Simulation summary

When CdZnS2 [P-4m2] (-1.2% biaxial strain in the (001) plane) is calculated with Stillinger-Weber (force field), the volume is 21.9 Å^3/atom. We ran GGA-PBEsol on TiAlN2 [P4/nmm] and found that its mean density of states in a window of roughly ±0.2 eV centred on E$_F$ is 0.192 states/eV per atom.